Computed values

Task: estimate the GGA-PBEsol result for CsNaCdO2 (#15).
Answer: calculated electronic band gap 1.5 eV

Task: estimate the SG4 result for the (10-10) surface of CaPtSn (P-62m) (19.1 Å film).
Answer: work function φ 2.9 eV

Q: What does N12 give for a (11-20) film of Y2CuAs2 (thickness: approx. 8 Å, indexing: ordered cell, substitution: Ag for outermost Cu)?
A: The density of states N(E) averaged over approximately E_F ± 0.2 eV is 0.494 states/eV per atom.

Task: estimate the r²SCAN result for substitutional Si on the Pt site (SiPt) in L12 PtNi3 (1/8 substitution).
Answer: unit-cell edge length a 3.609 angstrom, average nearest-neighbor distance at the 12-coordinate dopant site 2.504 angstrom and lattice volume change on a per-atom basis -1.159 %

Q: What does PET-OMat-S (machine-learned potential) give for substitutional Pt on the Ag site (PtAg) in Y4AgIn (#123) (1/4 substitution)?
A: The energy of substitution is -1.7 eV.

Task: estimate the r2SCAN+rVV10 result for substitutional Mn on the Cd site (MnCd) (site 5 of 5) in ordered CdSe0.375Te0.625 (#8) (1/16 substitution) (remark: doubtful: it includes the strain energy of another functional's geometry).
Answer: energy of substitution -0.2 eV

Task: estimate the SOGGA result for a (110)-oriented surface of Sr4RhAg2 (#12) (4.4 Å thick).
Answer: calculated electronic band gap 0.0 eV

Q: What does PET-MAD-S 1.6 (machine-learned potential) give for a (110)-oriented surface of RhPdZnGa (#216) (8.5 Å thick)?
A: The surface formation energy is 1.4 J/m².

Q: What does r2SCAN+SOC give for a (100)-oriented surface of Au6Ag2Zn3 (#12) (9.2 Å thick) (remark: doubtful: it includes the strain energy of another functional's geometry)?
A: The surface formation energy is 1.1 J/m².

Q: What does r²SCAN give for La3Ni2N3P2 (#139)?
A: The cell volume per atom is 15 Å³ per atom.

Q: What does HSEsol give for a (001)-oriented surface of SiN2 (#205) (11.1 Å thick)?
A: The calculated lowest direct band-gap energy E_dir is 4.799 eV.

Q: What does HSE give for a (010)-oriented surface of ordered In0.4Ga0.6As0.4Sb0.6 (#44) (8.6 Å thick) (remark: doubtful: it includes the strain energy of another functional's geometry)?
A: The surface formation energy is 0.5 J/m².

Q: What does GGA-PBEsol give for Mn3Fe2Co6Ge (#44)?
A: The net spin moment is 1.9 μB per atom.

Task: estimate the HSE result for a (010)-oriented surface of OII-hafnium oxide (9.9 Å thick).
Answer: electron affinity 3.1 eV
Measurements on HfO2 (phase not stated) find an electron affinity of 2.5 eV.

Task: estimate the r²SCAN result for ordered Hf0.5Zr0.5Cu3 (#25).
Answer: density of states N(E) averaged over approximately E_F ± 0.4 eV 0.465 states/eV per atom

Task: estimate the GGA-PBEsol result for a (110)-oriented surface of IrGe2 (#225) (8.4 Å thick).
Answer: surface formation energy 1.2 J/m²

Q: What does r2SCAN+rVV10 give for a (110)-oriented surface of Hf3TaNi2 (#42) (6.6 Å thick)?
A: The density of states N(E) averaged over approximately E_F ± 0.2 eV is 1.009 states/eV per atom.

Task: estimate the r2SCAN+D3(BJ) result for substitutional Cr on the Mo site (Cr_Mo) (site 2 of 2) in VMo2TaS8 (#25) (1/4 substitution).
Answer: energy of substitution 0.8 eV

Task: estimate the GGA-PBEsol result for a (100) film of ordered Mn2Ga0.5Al0.5 (~8 Å thick ({110} of the parent tetragonal lattice), outermost Al replaced by Cd) (remark: doubtful).
Answer: mean NN distance 2.342 angstrom, z_max − z_min of the atomic positions 7.131 angstrom and minimum distance d_min from a substitution site to any atom in the rest of the slab 2.780 angstrom

Q: What does SG4 give for ordered Hf1.5Zr0.5Ni2GaBi (#5)?
A: The directionally averaged hole effective mass (harmonic mean) is 0.568 mₑ.

Q: What does GGA-PBEsol give for a neutral Ni vacancy defect (VNi) in D019 trinickel aluminide (Ni-rich limit, 24-atom supercell)?
A: The E_form is 1.6 eV.

Task: estimate the r²SCAN result for the (010) surface of KNaPdS2 (Cmc21) (22.0 Å film).
Answer: surface formation energy 0.6 J/m²

Q: What does HSE give for a (111)-oriented surface of Sr2RuH6 (#225) (13.0 Å thick)?
A: The surface formation energy is 0.5 J/m².

Q: What does MS1 give for a (11-20)-oriented surface of YNbN2 (#194) (7.9 Å thick)?
A: The work function φ is 3.1 eV.

Q: What does HSE06+D3(BJ) give for Sb substituting for Zr in Hf2ZrS4Se2 (P1) (1 in 4)?
A: The energy of substitution is 5.0 eV.

Q: What does r²SCAN give for a (110)-oriented surface of lutetium polonide (#225) (6.5 Å thick)?
A: The mean NN distance is 3.043 angstrom, the extent of the slab's atomic coordinates along the surface normal is 4.601 angstrom and the min. internuclear distance is 2.971 angstrom.

Q: What does PET-OMat-S (machine-learned potential) give for FeCo3Pt2Ni6 (#71)?
A: The cell volume per atom is 12 Å³ per atom.

Q: What does N12 give for neutral antisite Sb on the In sublattice (SbIn) (site 5 of 6) in In6P4AsSb (#156) (36-atom supercell) (remark: doubtful)?
A: The total spin moment per cell is 0.189 μB and the maximum site-projected spin moment is 0.025 μB.

Task: estimate the r²SCAN result for substitutional Gd on the La site (GdLa) in Mg2LaPd2 (#139) (1/5 substitution).
Answer: density of states N(E) averaged over approximately E_F ± 0.4 eV 0.487 states/eV per atom, spin polarisation near the Fermi level 1.26 %, total spin moment per cell 7.258 μB and maximum site-projected spin moment 7.125 μB

Task: estimate the PBEsol+D3 result for CsRb2Ag3BiSb (R3m).
Answer: cell volume per atom 33 Å³ per atom

Task: estimate the GGA-PBEsol result for a (110)-oriented surface of CoSn4 (#142) (4.3 Å thick).
Answer: density of states N(E) averaged over approximately E_F ± 0.2 eV 0.657 states/eV per atom

Q: What does GGA-PBEsol give for AgMnZrS4 (#74) (remark: not the ground state)?
A: The formation energy from the elements is -0.9 eV/atom.